TiSi (space group Pnma), 0.2 at.% excess Ti by RPBE + transition-state theory with r2SCAN vibrations (remark: the same calculation in r2SCAN missed its lab check on diffusion in compounds; leaves out a mechanism that could be faster; a lower path may exist) => Ea of Ti net-transport diffusivity (not tracer) at 300 °C, ∥ c 2.73 eV, log10 of the mass-transport (non-tracer) diffusion coefficient of Ti along the c axis in cm²/s at 100 °C -40.9, log10 of the mass-transport (non-tracer) diffusion coefficient of Ti along the c axis in cm²/s at 300 °C -27.9, log10 of the mass-transport (non-tracer) diffusion coefficient of Ti along the c axis in cm²/s at 400 °C -24.3
TiAl2 (space group Cmmm), 0.2 at.% off stoichiometry on the Al-rich side, lattice constants a < b by r2SCAN + transition-state theory with r2SCAN vibrations (remark: this method missed its lab check on diffusion in compounds; uses lower magnetic states in which it wasn't relaxed; a lower path may exist) => activation energy for net-transport (not tracer) diffusion of Ti along the b axis at 300 °C 3.08 eV, log₁₀(Db / cm² s⁻¹) for net Ti transport at 100 °C (non-tracer) -44.0, log₁₀(Db / cm² s⁻¹) for net Ti transport at 300 °C (non-tracer) -29.5, log₁₀(Db / cm² s⁻¹) for net Ti transport at 400 °C (non-tracer) -25.5, frequency factor D0 of the titanium net-transport diffusivity (not the tracer value), b-axis direction 0.004 cm²/s, Va of D_Ti parallel to the b-axis (net-transport diffusivity, not tracer) 0.88 atomic volumes
TiSi2 (space group Fddd), stoichiometric crystal, with a the shortest axis and c the longest by r2SCAN + transition-state theory with r2SCAN vibrations (remark: this method missed its lab check on diffusion in compounds; leaves out a mechanism that could be faster; a lower path may exist) => Ea of Ti net-transport diffusivity (not tracer) at 300 °C, ∥ c 4.84 eV, log10 of the mass-transport (non-tracer) diffusion coefficient of Ti along the c axis in cm²/s at 100 °C -64.2, log10 of the mass-transport (non-tracer) diffusion coefficient of Ti along the c axis in cm²/s at 300 °C -41.5, log10 of the mass-transport (non-tracer) diffusion coefficient of Ti along the c axis in cm²/s at 400 °C -35.2, D0,c(Ti), net-transport diffusivity, not tracer 10 cm²/s, activation volume for net-transport (non-tracer) diffusion of Ti along the c axis 0.71 atomic volumes